DFT results

With DFT (r2SCAN), we obtain for Ag$_{2}$Nb$_{3}$TeS$_{6}$ (space group Amm2) a ρ of 5.70 g cm⁻³, an energy above the lowest-energy combination of other phases of -27 meV/atom, an energy of cohesion of 4.72 eV atom⁻¹ and a N(E$_{F}$) of 0.33 per eV per atom. Calculations on AsSeI (space group P2$_{1}$/c) with r2SCAN+rVV10 yield a ρ of 5.18 g cm⁻³, an energy above the lowest-energy combination of other phases of -21 meV/atom and an energy of cohesion of 2.59 eV atom⁻¹.